Simulation summary

| crystal | space group | system | functional | remark | result |
|---|---|---|---|---|---|
| ligand-loss step on Al/Rh-terminated RhAl(110) (Rh(CH3C(CH2)CH3)Cl2* → RhCl2* + CH3C(CH2)CH3*) | - | - | harmonic transition-state theory on rev-vdW-DF2 | this method missed its lab check on barriers; no saddle, as the path falls straight to the products | log10 k_fwd (s⁻¹) at 200 °C 8.9; log10 k_fwd (s⁻¹) at 300 °C 9.6; log10 k_fwd (s⁻¹) at 400 °C 10.1; log10 of the reverse rate constant in s⁻¹ at 300 °C, per site at unit coverages 8.2 |
| the reaction (EtCp)* + O* → cyclo[C(CHCH3)CHCHCHCH]* + OH* on Rh(111) | - | - | optB88-vdW//rev-vdW-DF2 | the same calculation in rev-vdW-DF2 missed its lab check; the barrier may be too low, as DFT didn't follow the whole path | energy barrier measured from the isolated adsorbed reactants 1.08 eV |
| reaction between an adsorbed hydrogen atom and adsorbed Ta(CH3CH(CH2)CH3)(CH3)3Cl yielding surface-bound Ta(CH3)3Cl and CH3CH(CH3)CH3 on the aluminum-terminated Al3Ta(110) surface | - | - | r2SCAN+rVV10//rev-vdW-DF2 | this method puts whole depositions too far uphill | reaction energy with each species adsorbed separately -1.75 eV |
| H atom elimination from GeH(SiH3) upon gas-phase electron capture to leave the Ge(SiH3)⁻ anion | - | - | CCSD(T)//ωB97X-D3(BJ) | not checked against measurements | 0 K thermochemical limit for the reaction 1.24 eV |
| Mo(110) surface covered by half a monolayer of oxygen on triply coordinated sites in a (2×1) pattern | - | reaction SiMe3(NMe2) → C5H14NSi* + H* (by C-H scission, on the surface's metal atoms; SiMe3(NMe2) = (dimethylamino)trimethylsilane), 1.12 nm² cell | RPBE//r2SCAN+rVV10 | r2SCAN+rVV10 missed its lab check on barriers | activation barrier from the adsorbed state 0.02 eV; E_TS relative to the separated reactants 0.87 eV |
| RhCl(NH2) → RhCl + NH2 (gas phase) | - | - | CCSD(T)//ωB97X-D3(BJ) | not checked against measurements; a ground state's spin is unsure | BDE(0 K) 2.56 eV |
| GaN | - | Sb substitutional on N (SbN), net spin 2 μB at charge +2 and 1 μB at charge +1 | HSE06 | the spin is unsure; from an extrapolated curve; such barriers missed their lab check, and real ones can be far lower | classical electron-capture energy barrier from the crossing of the configuration-coordinate curves, initial charge +2 1.98 eV; E_b,p (classical, CC diagram, q = +1 before capture) 0.00 eV |
| interstitial Cl inside the layer of free-standing monolayer BiOCl | - | - | rev-vdW-DF2 | the same atoms are lower as another defect; not checked against measurements | binding energy of the free neutral atom to the sheet (positive if bound) -3.22 eV |
| amorphous In-Ga mixed oxide with a molar In-to-Ga ratio of 1:1 | - | O atom (bonded to 3 In and 1 Ga at 1.87 to 2.26 Å), defect-free, quenched sample 3 | r2SCAN with semicore states | such values missed their lab check; a learned potential made the glass | C_Q(¹⁷O) -2.27 MHz |
| Ge–Ge bond scission in Ge(GeH3)(SiH3)(OH)-GeH3 (SiGe cluster model) by aqueous F⁻ | - | 3 further explicit waters, etchant at 1 mol/L, direct path with no adduct | ωB97M-V/SMD//B3LYP-D4 | this method missed its lab check; the vibrations don't confirm a saddle | free energy of activation for step 1 (Ge-Ge bond rupture with Ge-F bond formation) relative to the separate reactants at 25 °C 120.5 kJ/mol |
| (Ga, P) co-doped rutile TiO2 with 1 Ga and 1 P on Ti sites in 8 formula units | - | lowest arrangement found, stress-free, space group Cm, the ideal rutile cell's axes a ≤ b | PBEsol on r2SCAN+rVV10 geometries | not checked against measurements; functionals give different space groups | average Born effective charge of Ti along the a axis 5.56 e; site-averaged b-axis Born effective charge of titanium 5.56 e; site-averaged BEC of Ti along c 7.16 e; average Born effective charge of P along the a axis 5.26 e; site-averaged b-axis Born effective charge of phosphorus 5.26 e; site-averaged BEC of P along c 5.44 e |
| bare Ru(0001) | - | tricarbonyl(trimethylenemethane)ruthenium adsorbed on a full inhibitor layer of trimethylamine (bound by NMe3 → C3H8N* + ½ H2; 3.2 per nm²), 1.57 nm² cell | r2SCAN+rVV10 | not checked against measurements; it binds more strongly between the inhibitors | adsorption energy for molecular (undissociated) adsorption, negative if favourable -0.69 eV |
| quartz (SiO2) | P3_221, No. 154 | Ag substitutional on Si (AgSi), charge -2, spin 1/2, about C2 symmetry, nucleus: O with 1 Si at 1.55 Å and 1 Ag at 2.19 Å, 2.19 Å from the atom with the most spin, mean of 2 alike | r2SCAN on HSE06 geometries | - | ¹⁷O C_Q -2.88 MHz; net spin within the atom's Voronoi cell 0.089 electrons |
| BaPdAs2 | Cmcm | r2SCAN structure, axes c < a < b | PBEsol + Boltzmann transport with a constant mean free path | the same calculation in r2SCAN missed its lab check; may not be converged; so anisotropic that a polycrystal's value can lie far from the mean | ordinary Hall coefficient R_0 at 295 K in a weak field parallel to a (negative for electron-like carriers) -6.39 ×10⁻¹⁰ m³/C; ordinary low-field Hall coefficient R_H for B ∥ b at 295 K (negative for electrons) 2.81 ×10⁻¹⁰ m³/C; initial slope dρ_H/dB of the ordinary Hall resistivity at 295 K for B ∥ c (negative if electron-like) 15.6 ×10⁻¹⁰ m³/C; ordinary R_H at 295 K (low-field limit, directional average, negative if electron-like) 4.01 ×10⁻¹⁰ m³/C |
| (10-10) 180° domain wall in wurtzite Al0.417In0.583N | - | the zigzag inversion boundary IDB*, one random arrangement of 216 sites | HSE06 on r2SCAN+rVV10 geometries | not checked against measurements | γ_DW 239 mJ/m² |
| gas-phase dissociative electron attachment e⁻ + AlPhCl → AlPh + Cl⁻ | - | - | B2GP-PLYP-D3(BJ)//ωB97X-D3(BJ) | not checked against measurements | 0 K thermochemical limit for the reaction 0.09 eV |